Computed values

Si on Ti's site in amorphous Ru50Ti50, mean over sites by RPBE on r2SCAN geometries (remark: not checked against measurements; a learned potential made the glass; only 1 site gave a value) → substitution energy (against bulk Si and bulk Ti) -0.46 eV
CoCp2 adsorbed on bare monoclinic HfO2(001), molecularly adsorbed at 0.95 per nm² by rev-vdW-DF2//r2SCAN+rVV10 (remark: not checked against measurements; partly dissociated, with a bond stretched by over 18%; the surface is metastable, as it has a lower form; a bond of the surface opens) → adsorption energy (negative if bound) -0.62 eV
the reaction ZrI4* + H* → ZrI3* + HI* on Al-terminated D023-ZrAl3(110) by harmonic transition-state theory on optB88-vdW//rev-vdW-DF2 (remark: the same calculation in rev-vdW-DF2 missed its lab check on barriers; the saddle is only one stage's, and another may be higher; DFT didn't follow the whole path) → log10 of the forward rate constant in s⁻¹ (200 °C, per site at unit coverages) -9.9, log10 of the forward rate constant in s⁻¹ (300 °C, per site at unit coverages) -5.8, log10 of the forward rate constant in s⁻¹ (400 °C, per site at unit coverages) -2.9, log10 of the backward rate constant in s⁻¹ (300 °C, per site at unit coverages) 9.8
GaAlAs2 (P-4m2) with Si on 3.12% of the Ga sites (3.4×10²⁰ cm⁻³), ordered alloy, periodic array of neutral dopants, at the undoped r2SCAN lattice, no spin-orbit coupling by LAK on r2SCAN geometries (remark: not checked against measurements) → energy of the conduction valley at Γ relative to the band edge (undoped host) 0.144 eV, change on doping in the energy of the conduction valley at Γ relative to the band edge -0.006 eV, energy of the conduction valley at 0.94 of the way from Γ to M relative to the band edge (undoped host) 0.248 eV, change on doping in the energy of the conduction valley at 0.94 of the way from Γ to M relative to the band edge 0.025 eV
hydroxylated β-Ga2O3(010) surface with 5.8 terminal and 5.8 bridging OH groups per nm², C atom (in C2H5Ga; bonded to 3 H and C) of the adsorbed product of the step O-H* + O-GaEt2* → (O)2GaEt* + C2H6 (earlier: GaEt3 binds at O-H and loses Et as C2H6), surface concentration Γ = 0.73 nm⁻² by HSE06 ΔSCF on r2SCAN+rVV10 geometries (remark: its lab check passed, but had no case like this; the product may have lower forms) → core-level C 1s binding energy (from the vacuum level of the adsorbate-free surface, calibrated to one measured line) 289.40 eV
a-Ga-Sn-O (Ga:Sn = 1:1) containing an H_i defect by r2SCAN (remark: a learned potential made the glass; not checked against measurements; the RPA puts such levels lower in energy; some of its traps are shallow in r2SCAN, and may ionise in a larger cell) → standard deviation over sites of the transition level (+1/-1) 0.20 eV, standard deviation over sites of the transition level (+1/-1, after any downhill hop at each charge) 0.20 eV
one Mn atom on free-standing pristine monolayer h-BN, at 6% biaxial tension by r2SCAN+rVV10 (remark: this method missed its lab check) → binding energy (at its deepest site, against the free atom, positive if bound) 0.16 eV, energy relative to the free atom (at the transition state for passing through) 2.70 eV, energy relative to bulk Mn (at its deepest site) 3.29 eV, energy relative to bulk Mn (at the transition state for passing through) 6.16 eV
gas-phase dissociation PtCl2(tmeda)⁺ → PtCl(tmeda) + Cl⁺, tmeda: tetramethylethylenediamine by ωB97M-V//ωB97X-D3(BJ) (remark: not checked against measurements) → dissociation energy at 0 K 9.31 eV